Simulation summary

1. AsNp<sub>4</sub>P<sub>3</sub> in Im-3m: MACE-MPA-0 (machine-learned potential) Hill shear modulus 24.19 GPa, modulus of elasticity (Hill average) 67.99 GPa, highest Gamma-point phonon wavenumber of the calculated cell 247.1 1/cm, Poisson's ratio (Hill) 0.405, longitudinal wave speed c<sub>L</sub> in a polycrystal 3.609 km/s, shear sound speed (polycrystalline) 1.439 km/s
2. Ca<sub>6</sub>CuGa<sub>6</sub>PdSn<sub>4</sub> in P-62m: PET-MAD-S 1.6 (machine-learned potential) Hill shear modulus 28.85 GPa, modulus of elasticity (Hill average) 73.24 GPa, stiffness matrix element C11 80.31 GPa, stiffness matrix element C12 37.64 GPa, stiffness matrix element C13 37.05 GPa, stiffness matrix element C33 93.51 GPa
3. InB4N4P in R3m: MACE-MPA-0 (machine-learned potential) (remark: doubtful: it relaxed to a cell whose proportions differ from the given one's by over 8%) Hill shear modulus 82.40 GPa, modulus of elasticity (Hill average) 215.8 GPa, stiffness matrix element C11 302.0 GPa, stiffness matrix element C12 117.9 GPa, stiffness matrix element C13 134.7 GPa, stiffness matrix element C33 321.9 GPa
4. MgPdSr in Pnma: PET-MAD-S 1.6 (machine-learned potential) Hill shear modulus 21.02 GPa, modulus of elasticity (Hill average) 54.21 GPa, Poisson's ratio (Hill) 0.290, longitudinal wave speed c<sub>L</sub> in a polycrystal 3.831 km/s, shear sound speed (polycrystalline) 2.085 km/s, Debye temperature Θ<sub>D</sub> from the average sound velocity 236.8 K